DFT results

Crystal & Symmetry & Case & Method & Result \\
\hline
BaBiO$_{2}$Br & I4mm, No. 107 & uniaxial strain ∥ [110]: +2% & PBEsol+D3(BJ) & strain energy per atom 2.905 meV per atom; uniaxial tensile stress (negative in compression) 2.180 GPa \\
Ge$_{2}$STe & Cm, No. 8 & (001) plane strained biaxially by -1% & DFT-PBEsol & strain energy per atom 1.294 meV per atom; half-trace of the in-plane stress tensor (compression negative) -0.822 GPa \\
TiTa$_{2}$Nb$_{2}$Ru$_{5}$ & P4/mmm, No. 123 & (001) plane strained biaxially by -1.5% & PET-MAD-S 1.6 (machine-learned potential) & strain energy per atom 2.145 meV per atom; half-trace of the in-plane stress tensor (compression negative) -1.250 GPa \\
BiSbSeTe$_{2}$ & Cm, No. 8 & (001) plane strained biaxially by +2% & PBE+D3(BJ) & strain energy per atom 4.041 meV per atom; half-trace of the in-plane stress tensor (compression negative) 1.020 GPa \\
β-Si$_{3}$N$_{4}$ & P6$_{3}$/m, No. 176 & uniaxial strain ∥ [11-20]: +2% & PET-MAD-S 1.6 (machine-learned potential) & strain energy per atom 3.973 meV per atom; uniaxial tensile stress (negative in compression) 6.206 GPa \\
KYAg$_{10}$ & P6/mmm, No. 191 & uniaxial strain ∥ [1-100]: +1.6% & PET-OMAD-S (machine-learned potential) & strain energy per atom 1.264 meV per atom; uniaxial tensile stress (negative in compression) 1.252 GPa \\
ScGeBi$_{3}$Se$_{7}$ & P3m1, No. 156 & +3.6% shear, axes [0001] and [11-20] & rev-vdW-DF2 & strain energy per atom 1.808 meV per atom; σ$_{shear}$ 0.593 GPa \\
chalcopyrite-type ZnSnSb$_{2}$ & - & (001) plane strained biaxially by -1.2% & SevenNet-0 (machine-learned potential) & strain energy per atom 0.989 meV per atom; half-trace of the in-plane stress tensor (compression negative) -0.406 GPa \\
Zn$_{7}$Se$_{2}$Te$_{5}$ & R3m, No. 160 & (0001) plane strained biaxially by -0.8% & PET-OMat-S (machine-learned potential) & strain energy per atom 1.121 meV per atom; half-trace of the in-plane stress tensor (compression negative) -0.800 GPa \\
Sb$_{2}$Se$_{3}$ & Pnma, No. 62 & (100) plane strained biaxially by +2% & PET-OMAD-S+D3(BJ) (machine-learned potential) & strain energy per atom 5.434 meV per atom; half-trace of the in-plane stress tensor (compression negative) 1.704 GPa \\
Ga2AlAs3 & P3m1 & +3% biaxial strain in the (0001) plane & DFT-PBEsol & strain energy per atom 19.13 meV per atom; half-trace of the in-plane stress tensor (compression negative) 4.240 GPa \\
AuCuGe$_{2}$ & P-3m1, No. 164 & (10-10) plane strained biaxially by +1% & PET-MAD-S 1.6 (machine-learned potential) & strain energy per atom 1.568 meV per atom; half-trace of the in-plane stress tensor (compression negative) 1.291 GPa \\
MnGa2S4 & - & sheet, +1.5% biaxial strain in its plane & PET-OMat-S (machine-learned potential) & strain energy per atom 2.939 meV per atom; average in-plane stress σ$_{2D}$ (+ tensile, − compressive) 1.785 N/m \\
NbBi & I4$_{1}$md, No. 109 & ε$_{biax}$ = +1.6% in the (001) plane, all other strains zero & PET-MAD-S 1.6 (machine-learned potential) & strain energy per atom 11.41 meV per atom; half-trace of the in-plane stress tensor (compression negative) 4.680 GPa \\
WMoO6 & Cmm2 & -1.5% uniaxial strain along [001] & PET-OMAD-S (machine-learned potential) & strain energy per atom 1.051 meV per atom; uniaxial tensile stress (negative in compression) -1.506 GPa \\
Ga2PSb & R3m & -3.6% biaxial strain in the (11-20) plane, other dimensions held & PET-MAD-S 1.6 (machine-learned potential) & strain energy per atom 33.36 meV per atom; half-trace of the in-plane stress tensor (compression negative) -6.543 GPa \\
TiSe$_{2}$O$_{6}$ & P2$_{1}$/c, No. 14 & (001) plane strained biaxially by +0.8% & MACE-MPA-0 (machine-learned potential) & strain energy per atom 0.410 meV per atom; half-trace of the in-plane stress tensor (compression negative) 0.547 GPa \\
Mg$_{4}$ZnCdO$_{6}$ & Pm, No. 6 & ε$_{biax}$ = +1% in the (001) plane, all other strains zero & MACE-MPA-0 (machine-learned potential) & strain energy per atom 2.267 meV per atom; half-trace of the in-plane stress tensor (compression negative) 3.400 GPa \\
Ba4HfZr3O12 & Im-3m & +2% biaxial strain in the (001) plane, other dimensions held & PET-OMAD-S (machine-learned potential) & strain energy per atom 13.14 meV per atom; half-trace of the in-plane stress tensor (compression negative) 6.848 GPa \\
Pb$_{6}$ZnSe$_{7}$ & R-3m, No. 166 & uniaxial strain ∥ [0001]: +1.2% & DFT-PBEsol & strain energy per atom 0.588 meV per atom; uniaxial tensile stress (negative in compression) 0.570 GPa \\
SiO$_{2}$ & Ima2, No. 46 & (001) plane strained biaxially by +1.5% & non-SCC DFTB (tight binding) & strain energy per atom 3.270 meV per atom; half-trace of the in-plane stress tensor (compression negative) 2.074 GPa \\
Cd$_{6}$S$_{3}$Se$_{2}$Te & Cm, No. 8 & uniaxial strain ∥ [001]: -1% & DFT-PBEsol & strain energy per atom 0.387 meV per atom; uniaxial tensile stress (negative in compression) -0.380 GPa \\
Zr$_{4}$VC$_{5}$ & R-3m, No. 166 & (0001) plane strained biaxially by -0.75% & PET-MAD-S 1.6 (machine-learned potential) & strain energy per atom 2.102 meV per atom; half-trace of the in-plane stress tensor (compression negative) -3.677 GPa \\
ZnCdSeTe & P3m1, No. 156 & (11-20) plane strained biaxially by +1% & Stillinger-Weber (force field) & strain energy per atom 1.695 meV per atom; half-trace of the in-plane stress tensor (compression negative) 0.961 GPa \\